First-principles data

LAK on r2SCAN geometries run on a-In-Zn-O (cation ratio In:Zn = 1:2), O atom (bonded to 2 In and 3 Zn; 2.90 Å from the defect) at an O vacancy (charge 0; the missing O was bonded to 1 In and 3 Zn; nearest metals Zn at 1.5 Å, Zn at 1.7 Å, Zn at 1.8 Å, In at 2.8 Å and In at 2.9 Å) (remark: such values missed their lab check; a learned potential made the glass) finished: NQCC C_Q for ¹⁷O = 1.68 MHz
DFT (r2SCAN) run on amorphous oxide with a metal composition of In:Ga:Zn = 2:3:1, O atom (bonded to 2 In and 1 Ga; 3.24 Å from the defect) at an O vacancy (charge 0; the missing O was bonded to 1 In and 2 Ga; nearest metals Ga at 1.6 Å, In at 1.7 Å, Ga at 2.2 Å, Zn at 2.9 Å and In at 3.1 Å) (remark: such values missed their lab check; a learned potential made the glass) finished: NQCC C_Q for ¹⁷O = 5.04 MHz, EFG tensor asymmetry = 0.47
HSE06 on r2SCAN geometries run on a-Ga-Zn-O (cation ratio Ga:Zn = 5:1), O atom (bonded to 3 Ga; 2.80 Å from the defect) at interstitial H (charge -1; as H on metal; nearest metals Ga at 1.6 Å, Zn at 1.9 Å, Ga at 3.0 Å, Ga at 3.2 Å and Ga at 3.2 Å) (remark: such values missed their lab check; a learned potential made the glass; usually not the lowest form at this charge) finished: NQCC C_Q for ¹⁷O = 5.80 MHz
HSE06 on r2SCAN geometries run on amorphous oxide with a metal composition of In:Ga:Zn = 1:4:1, O atom (bonded to 2 Ga and 1 Zn at 1.82 to 1.93 Å), defect-free, quenched sample 6 (remark: such values missed their lab check; a learned potential made the glass) finished: NQCC C_Q for ¹⁷O = 6.15 MHz